Calculated properties

| compound | space group | case | functional | remark | result | lab value |
|---|---|---|---|---|---|---|
| BaCuZn3 | I4mm | on the lattice of BaPtZn3 | r2SCAN-L | - | density of states within about 0.2 eV of the Fermi energy 0.651 states/eV per atom | - |
| Ba1 F1 Sc1 Si1 | P4/nmm, No. 129 | +0.75% biaxial strain in the (100) plane | HSE06 | - | unit cell dimension c 9.444 Å; crystal density 3.737 g cm⁻³; mean nearest-neighbor separation 2.696 Å; minimum distance from Ba to its nearest neighbors 2.689 Å; maximum distance from Ba to its first-shell neighbors 2.709 Å; strain along the (100) plane normal -0.408 % | - |
| Al1 Be4 Ir1 | F-43m, No. 216 | - | r²SCAN | - | hole conductivity effective mass (directional harmonic mean) 0.268 m0 | - |
| CsRbHgO2 | I4mm | - | r²SCAN | - | wavenumber of the lowest-lying optical phonon at the Brillouin zone centre (negative if imaginary) 52.48 cm-1; Tr(κL)/3 at 300 K 1.035 W m⁻¹ K⁻¹; phonon thermal conductivity perpendicular to the c-axis at 300 K 0.920 W m⁻¹ K⁻¹; c-axis κ_lat at 300 K 1.265 W m⁻¹ K⁻¹; mean phonon thermal conductivity κph at 300 K, excluding phonon-isotope scattering 1.037 W m⁻¹ K⁻¹ | - |
| Si2 Ta1 Ti1 | Amm2, No. 38 | - | HSE06 | without LO-TO splitting | top zone-centre optical mode 468 cm-1 | - |
| Au2Cu2Sn | I4mm | - | r²SCAN | without LO-TO splitting | top zone-centre optical mode 156 cm-1 | - |
| In1 Ni1 | P6_3/mmc, No. 194 | - | MACE-MPA-0 (machine-learned potential) | - | ω_max(Γ) of the simulation cell 199.1 cm-1 | - |
| Mo2 Ni1 Rh1 | Pmmm, No. 47 | - | r²SCAN | - | cell volume per atom 13.7 Å³/atom | - |
| Cd2Sn2P3Sb | C2 | - | MS2 | doubtful: it includes the strain energy of another functional's geometry | ΔEf -0.05 eV atom⁻¹ | - |
| Cs1 Ni2 O4 Rb3 | Amm2, No. 38 | - | r2SCAN+rVV10 | doubtful: it includes the strain energy of another functional's geometry | ΔEf -1.32 eV atom⁻¹ | - |
| ZrV2S2Se4 | C2/m | - | rVV10 | - | cell volume per atom 21.6 Å³/atom | - |
| Mg2 Mn2 S3 Te1 | Pm, No. 6 | - | LDA | - | magnetic moment per atom 0.00 μB per atom | - |
| antifluorite Mg2Ge | - | - | LDA | doubtful: the gap is so narrow that the bands may be crossed or inverted | calculated smallest direct gap 0.960 eV | smallest direct gap 1.6 eV (fluorite, Γ15 to Γ1 transition, from optical spectra) |
| Fe1 Mn1 Ni8 Pt2 | C2/m, No. 12 | - | r²SCAN | - | density of states within about 0.4 eV of the Fermi energy 0.761 states/eV per atom; spin polarization ratio near the Fermi energy -59.94 %; ω_max(Γ) of the simulation cell 283.3 cm-1; largest local spin magnetic moment μ_spin 3.821 Bohr magnetons; ΔE_mix vs. Cmmm MnPtNi4 and Cmmm FePtNi4 -2.798 meV per atom | - |
| Ag1 Al1 S2 | P6_3/mmc, No. 194 | - | r²SCAN | without LO-TO splitting | top zone-centre optical mode 494 cm-1 | - |
| Ge1 O6 Y2 Zn1 | R-3, No. 148 | - | PBEsol | - | conduction-band effective mass 0.49 m0 | - |
| Al3 As6 Bi1 Ga2 | P3m1, No. 156 | - | r²SCAN | without LO-TO splitting | top zone-centre optical mode 357 cm-1 | - |
| Bi6 Ga5 In1 | P3m1, No. 156 | at 2 GPa | r²SCAN | - | ΔV/V0 -4.273 % | - |
| InGaZnO4 | R3m | at 10 GPa | HSE06 | - | calculated Eg 3.26 eV | InGaZnO4 (phase not stated) at ambient pressure: band gap 3.4 eV |
| Li1 Na1 Te1 | P4/nmm, No. 129 | - | LDA | - | Debye temperature ΘD from the average sound velocity 241.0 K | - |
| CdCN2 | R-3m | +1% biaxial strain in the (0001) plane, other dimensions held | r2SCAN+D3(BJ)-ATM | - | E(ε) − E(0) 1.497 meV per atom; direction-averaged in-plane stress σip (positive for tension) 1.789 GPa | - |
| Se2 Ta1 | R-3m, No. 166 | - | r2SCAN+D3(BJ) | - | density of states within about 0.2 eV of the Fermi energy 0.531 states/eV per atom; average Fermi velocity 5.050 10⁵ m/s | - |
| C1 Mo2 N2 Zr1 | Imm2, No. 44 | - | PBEsol | - | density of states within about 0.2 eV of the Fermi energy 0.402 states/eV per atom; polarization-averaged intraband plasma energy 5.128 eV; directionally averaged resistivity–mean free path product 10.56 10⁻¹⁶ Ω m² | - |
| Cu6 N1 Zn2 | P4/mmm, No. 123 | - | vdW-DF | doubtful: it includes the strain energy of another functional's geometry | ΔEf 0.13 eV atom⁻¹ | - |
| C1 Ge1 Si8 | R3m, No. 160 | - | PET-OMat-S (machine-learned potential) | without LO-TO splitting | top zone-centre optical mode 728 cm-1 | - |
| Hf2 K1 O6 Sr1 | P4/mmm, No. 123 | on the lattice of KSrNb2O6 | OFR2 | - | density of states within about 0.2 eV of the Fermi energy 0.555 states/eV per atom | - |
| Ca1 O5 Pb1 Zr1 | P-1, No. 2 | +2.4% uniaxial strain along [100] | DD-RSH-CAM+SOC | - | calculated Eg 4.03 eV | - |
| magnesite (MgCO3) | R-3c | at 15 GPa | HSE06+BSE | - | Eb (lowest direct exciton) 3.159 eV; energy of the lowest optically active exciton 5.872 eV; refractive index at λ = 589 nm from the Bethe–Salpeter equation 1.725 | MgCO3 (magnesite, R-3c) at ambient pressure: refractive index 1.65 (at 589 nm, mean of the principal indices) |
| Cu2 Ni1 Pt1 | I4/mmm, No. 139 | - | r2SCAN+rVV10 | - | ΔEf -0.06 eV atom⁻¹ | - |
| S7 Te1 Ti4 | R3m, No. 160 | - | r²SCAN | without LO-TO splitting | top zone-centre optical mode 376 cm-1 | - |
| Cd1 Cu2 Ge1 S2 Se2 | C2, No. 5 | - | PET-OMAD-S (machine-learned potential) | - | ΔEf -0.38 eV atom⁻¹ | - |
| Ba2 Ga2 O5 | Imma, No. 74 | - | r²SCAN | - | ΔEf -2.47 eV atom⁻¹ | - |